{"compound": "Ba3SrPt2I2", "space_group": "Pm", "method": "OFR2", "remark": "doubtful: it includes the strain energy of another functional's geometry", "energy of mixing from Sr2PtI and Ba2PtI in the P21/m structure [meV/atom]": -4.180}
{"compound": "PtSrBaI", "space_group": "P21/m", "method": "OFR2", "remark": "doubtful: it includes the strain energy of another functional's geometry", "energy of mixing from Sr2PtI and Ba2PtI in the P21/m structure [meV/atom]": -14.50}